Computed values

When Sc2HCl (#156) (face: (0 0 1)) is calculated with DFT-r2SCAN, the A({0001})/A_total from the Wulff construction is 28 %.

When DyMg3 (#225) (ion: H, by: interstitial, directions: 3) is calculated with a learned potential (on structures that it relaxed and DFT didn't), the 3D migration barrier of interstitial H (machine-learning potential) is 0.33 eV.

We ran r2SCAN+rVV10 on InOCl (indium oxide chloride) (#129) and found that its E_f is -1.5 eV atom⁻¹.

When CoNiSb (#63) is calculated with DFT-r2SCAN, the E_f is 0.1 eV atom⁻¹.

When Tl3NbS4 (#217) is calculated with DFT-HSE06, the calculated smallest direct band-gap energy E_g,dir is 3.13 eV. Experimentally, Tl3NbS4 (I-43m) has an optical gap of 2.5 eV (optical transmittance edge).

We ran DFT-r2SCAN on MgCu4Al8 (#139) and found that its E_f is -0.2 eV atom⁻¹.

When Rb2MgSiTe4 (I-42m) is calculated with DFT-r2SCAN, the net spin moment is 0.0 μB/atom.

When Si(111) terminated with 2/3 H and 1/3 I is calculated with DFT-PBEsol, the E_grafting is -0.265 eV per site.